Simulation summary

Task: estimate the r2SCAN+rVV10 result for a free-standing HfO<sub>2</sub> slab (parent phase: tetragonal P42/nmc, orientation: (101), cation layers: 6) (reference cell for hkl: 3.6 × 3.6 × 5.2 Å, adsorbate loading per face: 2 H<sub>2</sub>O per 45 Å²) (remark: not checked against measurements).
Answer: surface stress σ<sub>s</sub> parallel to the 7.13 Å side of the cell (+ tensile, − compressive) -0.41 N/m, surface stress ⊥ 7.13 Å cell edge (+ tensile, − compressive) -0.85 N/m and absolute shear surface stress along the 7.13 Å lattice vector 0.93 N/m